First-principles data

Task: estimate the SevenNet-l3i5 (machine-learned potential) result for CdHg3Zn2Te6 (P3m1).
Answer: lowest optical phonon at the zone centre (negative if imaginary) 16.09 cm⁻¹

Q: What does PET-OMAD-S (machine-learned potential) give for purple plague (gold dialuminide) (Fm-3m) (uniaxial [111] strain of -0.5%)?
A: The lowest optical phonon at the zone centre (negative if imaginary) is 221.7 cm⁻¹.

Q: What does PET-OMat-S (machine-learned potential) give for ordered Zn0.75Hg0.25S0.5Se0.5 (Pmm2)?
A: The lowest optical phonon at the zone centre (negative if imaginary) is 33.40 cm⁻¹.

Q: What does revPBE give for scandium(III) nitride (P63mc) (in the InN lattice)?
A: The lowest optical phonon at the zone centre (negative if imaginary) is 167.3 cm⁻¹.

Task: estimate the PET-OMat-S (machine-learned potential) result for indium gallium aluminum phosphide (InGaAlP3) (P3m1).
Answer: lowest optical phonon at the zone centre (negative if imaginary) 58.25 cm⁻¹

Q: What does SevenNet-l3i5 (machine-learned potential) give for a nanosheet of aurous bromide (ε_biax = -1% in plane) (remark: doubtful: it relaxed to a cell whose proportions differ from the given one's by over 8%)?
A: The lowest optical phonon at the zone centre (negative if imaginary) is 29.92 cm⁻¹.

Task: estimate the PET-OMat-S (machine-learned potential) result for intermetallic FeNi5 (P-3m1).
Answer: lowest optical phonon at the zone centre (negative if imaginary) 74.79 cm⁻¹

Q: What does PET-OMat-S (machine-learned potential) give for ordered Mg0.75Zn0.25Se (R-3m)?
A: The lowest optical phonon at the zone centre (negative if imaginary) is 37.32 cm⁻¹.

Task: estimate the PET-OMAD-S (machine-learned potential) result for ordered Mg0.75Zn0.25O (Pm-3m) (shear strain of +3.6% between the [001] and [110] directions).
Answer: lowest optical phonon at the zone centre (negative if imaginary) 178.9 cm⁻¹

Q: What does r2SCAN meta-GGA give for yttrium scandium indium nitride (YSc2InN4) (I-4m2) (biaxial ε∥ = +0.75%, (001) plane)?
A: The lowest optical phonon at the zone centre (negative if imaginary) is 131.9 cm⁻¹.

Q: What does DFT-LDA give for cobalt nickel silicide (CoNiSi4) (P4/mmm) (biaxial ε∥ = -4.5%, (001) plane)?
A: The lowest optical phonon at the zone centre (negative if imaginary) is 215.9 cm⁻¹.

Task: estimate the PET-OMat-S (machine-learned potential) result for ordered Mg0.5Cd0.5S (R3m) (biaxial ε∥ = +1%, (0001) plane).
Answer: lowest optical phonon at the zone centre (negative if imaginary) 62.43 cm⁻¹

Q: What does r2SCAN meta-GGA give for wurtzite aluminium nitride (biaxial ε∥ = +0.75%, (0001) plane)?
A: The lowest optical phonon at the zone centre (negative if imaginary) is 252.2 cm⁻¹, the mean electronic relative permittivity is 4.217, the long-wavelength refractive index (mean over directions) is 2.054 and the birefringence (extraordinary less ordinary index) is 0.043.
Measurements on unstrained AlN (P63mc) find an electronic permittivity of 4.6 and a refractive index of 2.2.

Task: estimate the PET-MAD-S 1.6 (machine-learned potential) result for tantalum vanadium nitride (TaVN2) (P3m1).
Answer: lowest optical phonon at the zone centre (negative if imaginary) 114.7 cm⁻¹

Q: What does DFT (PBE) give for α-salt of tartar (P63/mmc) (+3% [0001] uniaxial strain, lateral dimensions fixed)?
A: The lowest optical phonon at the zone centre (negative if imaginary) is 40.10 cm⁻¹, the mean electronic relative permittivity is 2.228, the long-wavelength refractive index (mean over directions) is 1.493 and the birefringence (extraordinary less ordinary index) is -0.139.
When unstrained K2CO3 (monoclinic) is measured, the refractive index is 1.531 (at 589 nm, single index listed).

Q: What does DFT (PBEsol) give for ordered Sc0.5In0.25Al0.25N (I-4m2) (biaxial ε∥ = +0.8%, (100) plane)?
A: The lowest optical phonon at the zone centre (negative if imaginary) is -150.7 cm⁻¹, the mean electronic relative permittivity is 8.656 and the long-wavelength refractive index (mean over directions) is 2.942.

Q: What does PET-OMat-S (machine-learned potential) give for intermetallic Co6Cu (P-3m1)?
A: The lowest optical phonon at the zone centre (negative if imaginary) is 31.57 cm⁻¹.

Task: estimate the PET-OMat-S (machine-learned potential) result for titanium indium sulfide (Ti2InS3) (P-3m1).
Answer: lowest optical phonon at the zone centre (negative if imaginary) -25.13 cm⁻¹

Task: estimate the DFT (PBEsol) result for cesium zinc chloride (Cs4ZnCl6) (Im-3m) (external pressure of 1.5 GPa).
Answer: lowest optical phonon at the zone centre (negative if imaginary) 35.99 cm⁻¹ and mean electronic relative permittivity 2.600

Q: What does DFT (PBEsol) give for zinc-blende cadmium monosulfide (F-43m) (biaxial ε∥ = +1.5%, (110) plane)?
A: The lowest optical phonon at the zone centre (negative if imaginary) is 226.3 cm⁻¹.

Q: What does DFT-LDA give for Ge2Ga2Te5 (P-3m1)?
A: The lowest optical phonon at the zone centre (negative if imaginary) is -46.59 cm⁻¹.

Task: estimate the DFT (PBEsol) result for fluorite-type PtGa2 (Fm-3m).
Answer: lowest optical phonon at the zone centre (negative if imaginary) 166.3 cm⁻¹

Q: What does SevenNet-l3i5 (machine-learned potential) give for AsNbO4 (Cmmm)?
A: The lowest optical phonon at the zone centre (negative if imaginary) is -265.7 cm⁻¹.

Task: estimate the PET-MAD-S 1.6 (machine-learned potential) result for TaSiC2 (P3m1).
Answer: lowest optical phonon at the zone centre (negative if imaginary) 83.60 cm⁻¹

Task: estimate the r2SCAN meta-GGA result for potassium platinum carbide (K2PtC2) (P-3m1) (biaxial ε∥ = +4.5%, (11-20) plane).
Answer: lowest optical phonon at the zone centre (negative if imaginary) 55.83 cm⁻¹

Q: What does DFT (PBEsol) give for ordered In0.4Al0.6P0.8As0.2 (R3m)?
A: The lowest optical phonon at the zone centre (negative if imaginary) is 42.50 cm⁻¹, the mean electronic relative permittivity is 9.537, the long-wavelength refractive index (mean over directions) is 3.088 and the birefringence (extraordinary less ordinary index) is 0.034.

Task: estimate the DFT (PBEsol) result for hexagonal diamond elemental tin.
Answer: lowest optical phonon at the zone centre (negative if imaginary) 29.95 cm⁻¹

Q: What does PBEsol+U give for tetragonal perovskite lead(II) titanate?
A: The lowest optical phonon at the zone centre (negative if imaginary) is 51.22 cm⁻¹.

Q: What does r2SCAN meta-GGA give for Hg2SeTe (R3m) (on the lattice of Cd2SeTe)?
A: The lowest optical phonon at the zone centre (negative if imaginary) is 16.04 cm⁻¹.

Task: estimate the DFT (PBEsol) result for Si2CGe (I-42d) (under biaxial strain of +1.5% in the (100) plane, other dimensions fixed).
Answer: lowest optical phonon at the zone centre (negative if imaginary) 145.8 cm⁻¹

Task: estimate the DFT (PBEsol) result for fluorite calcium difluoride.
Answer: lowest optical phonon at the zone centre (negative if imaginary) 249.0 cm⁻¹, mean electronic relative permittivity 2.324, long-wavelength refractive index (mean over directions) 1.524 and birefringence (extraordinary less ordinary index) 0.000
As measured, CaF2 (Fm-3m) has an electronic permittivity of 2.06 (fluorite, at optical frequencies) and a refractive index of 1.4 (at 4000 nm). As measured, CaF2 (Fm-3m) has a size of the birefringence of 0.0025 (evaporated film, from columnar microstructure, optic axis normal to film).

Q: What does PET-OMAD-S (machine-learned potential) give for sodium germanide (NaGe2) (P-3m1) (in the SrGe2 lattice)?
A: The lowest optical phonon at the zone centre (negative if imaginary) is 109.1 cm⁻¹.